Calculated properties

cadmium(II) telluride, ruthenium interstitial defect by r²SCAN+rVV10 => Bader charge of the Ru atom in charge state +1 0.17 e, Bader charge of the Ru atom in charge state 0 -0.07 e